Crystal	Space group	Case	Method	Calculated lowest direct bandgap [eV]	experiment
orthorhombic Zr₂LaKO₆	Amm2, no. 38	-	PBE+U	3.486	-
orthorhombic SnSi₂O₆	C222, no. 21	-	DFT-HSE06	5.130	-
rhombohedral ZnHgSTe	R3m, no. 160	-	HSEsol	0.559	-
orthorhombic ZnGeN₂	Pna2₁, no. 33	-1.5% biaxial strain in the (100) plane	PBE+U	2.093	unstrained ZnGeN2 (orthorhombic, Pna21): band gap 3.3 eV
monoclinic ZrF₄	P2/c, no. 13	-	HSE06@PBE	8.352	-
orthorhombic K₃B₂Ta₂NbO₁₂	Amm2, no. 38	-	PBE0	4.663	-
orthorhombic InI	Cmcm, no. 63	-	DFT-PBE	1.351	-
cubic TiSrO₃	-	-	r²SCAN+rVV10	2.655	smallest direct gap 3.74 eV (photoelectrolysis quantum efficiency)
trigonal NaRbCO₃	P3m1, no. 156	-	HSE06@PBE	4.722	-
orthorhombic Mn₂CdO₄	Fddd, no. 70	-	DFT-PBE	0.984	-
monoclinic Al₂Ga₂As₃Sb	Pm, no. 6	on the lattice of Ga2Al2P3Sb	DFT-PBEsol	0.608	-
monoclinic Cs₂O₆IBr	Cm, no. 8	-	GW (G₀W₀@PBE)	5.199	-